Calculated properties

With PBEsol, we obtain for ZrTaNb2N4 (P-6m2) an elastic constant C33 of 649.6 GPa, an elastic constant C44 of 182.8 GPa, a Poisson's ratio (Hill average) of 0.245, a longitudinal speed of sound in a polycrystal of 7.708 km/s, a transverse speed of sound in a polycrystal of 4.482 km/s and an elastic Debye temperature of 671.3 K.